Calculated properties

Q: What does DFT (PBEsol) give for orthorhombic TiTaSi₄(110) surface (F222) (thickness t = 8.3 Å)?
A: The mean distance to the nearest neighbour is 2.507 Å, the distance between the film's outermost nuclei is 7.233 Å and the shortest distance between two atoms is 2.472 Å.